DFT results

Task: estimate the r2SCAN+rVV10 result for Im-3m Cr(100) on Pnma NiSi(111).
Answer: work of separation 3.44 J m⁻², minimum distance across the interface d_min 2.41 Å and Φ(film) − Φ(substrate) -0.951 eV

Q: What does r2SCAN+rVV10 with HSE06 band edges give for cubic aluminum arsenide (110) covered by trigonal CaMg₂As₂(10-11)?
A: The ΔEv (film relative to the substrate) is 0.610 eV and the ΔEc (film relative to the substrate) is 0.473 eV.